Simulation summary

We ran PET-OMat-S (machine-learned potential) on MgO in F-43m and found that its polycrystalline longitudinal sound velocity is 8.214 km/s, its transverse acoustic velocity vT in polycrystalline form is 4.400 km/s and its elastic Debye temperature θD is 634.0 K. Experimentally, MgO (Fm-3m) has a Debye temperature of 950 K (calorimetric, from low-temperature heat capacity). Experimentally, MgO (rock salt, Fm-3m) has a longitudinal speed of sound of 9.696 km/s (293 K, Hill average of single-crystal constants, resonance) and a transverse speed of sound of 6.039 km/s (293 K, Hill average of single-crystal constants, resonance). When Cd₂OFCl in No. 67 is calculated with PBEsol, the calculated Eg is 0.9 eV.